{"compound": "CH4 adsorbed on Si(111), with one CH3 on each top Si atom", "system": "coverage 0.87 per nm², intact", "method": "r²SCAN+rVV10", "remark": "not checked against measurements", "E_slab+ads − E_slab − E_ads,free [eV]": -0.10}
{"compound": "zinc-blende GaAs", "space_group": "F-43m", "system": "Si replacing As complexed with a H interstitial defect (Si(As)–H(i)), charge 0, atom: Ga with 1 Si at 2.38 Å and 3 As at 2.46 Å, 2.4 Å from the defect", "method": "r²SCAN ΔSCF", "remark": "such values missed their lab check, which had only other elements; one k-point can split like atoms by about 0.3 eV", "Ga 2p core-level binding energy shift from the defect-free crystal [eV]": -0.30, "initial-state Ga 2p binding-energy shift with respect to the pristine crystal [eV]": -0.25, "core-hole screening component of the gallium 2p XPS chemical shift vs. the defect-free crystal [eV]": -0.05}
{"compound": "WCl5 adsorbed on TiN(111), with a full layer of NH in the places of the next N", "system": "coverage 1.08 per nm², intact", "method": "vdW-DF2", "remark": "not checked against measurements; an idealized termination", "E_slab+ads − E_slab − E_ads,free [eV]": -1.49}
{"compound": "amorphous Si3N4 surface with 4.3 NH2 nm⁻² and 4.3 NH nm⁻²", "system": "reaction [CH3O3S]* + Ru(tmm)(CO)3 → [CH3O3S]Ru(tmm)(CO)2* + CO (Ru(tmm)(CO)3 = tricarbonyl(trimethylenemethane)ruthenium) at a full inhibitor layer of methanesulfonic acid (bound by MeSO3H + NH2* → CH3SO3* + NH3; 3.4 per nm²), less one molecule per cell,, lateral cell area: 1.16 nm²", "method": "HSE06-D3(BJ)//r²SCAN+rVV10", "remark": "not checked against measurements; an unconfirmed saddle; its edge-sharing tetrahedra may be unusually reactive; one patch of a glass that a learned potential made; the slab has a lower form", "ΔE‡ relative to the separated reactants [eV]": 1.23, "activation barrier from the adsorbed state [eV]": 1.94}